Simulation summary

We ran r²SCAN+rVV10 on a short-circuited Hf(0001)/wurtzite Zn0.67Mg0.33O(0001)/Hf(0001) capacitor (8 cation planes thick, ordered alloy with zigzag chains of the rarer cation, hcp Hf strained to fit the film, single domain, planes counted from the interface that the polarization points away from) (remark: not checked against measurements; an interface reacted) and found that its layer-resolved density of states at EF for cation layer 1 is 0.11 per eV per cation, its layer-resolved density of states at EF for cation layer 2 is 0.0052 per eV per cation, its layer-resolved density of states at EF for cation layer 3 is 0.00098 per eV per cation, its layer-resolved density of states at EF for cation layer 4 is 0.00083 per eV per cation, its layer-resolved density of states at EF for cation layer 5 is 0.0011 per eV per cation and its layer-resolved density of states at EF for cation layer 6 is 0.0044 per eV per cation.
We ran r²SCAN+rVV10 on a (001)-oriented ferroelectric PbZr0.5Ti0.5O3 film (P4mm) sandwiched between short-circuited nickel-terminated NiAl(001) electrodes (17 cation planes thick, ending in (Zr,Ti)O2, ordered alloy, CsCl-type NiAl strained to fit the film, abrupt single-domain model, planes counted from the interface that the polarization points away from) (remark: not checked against measurements) and found that its layer-resolved density of states at EF for cation layer 1 is 0.033 per eV per cation, its layer-resolved density of states at EF for cation layer 2 is 0.0020 per eV per cation, its layer-resolved density of states at EF for cation layer 3 is 0.0011 per eV per cation, its layer-resolved density of states at EF for cation layer 4 is 7.8e-05 per eV per cation, its layer-resolved density of states at EF for cation layer 5 is 4e-05 per eV per cation and its layer-resolved density of states at EF for cation layer 6 is 4.7e-06 per eV per cation.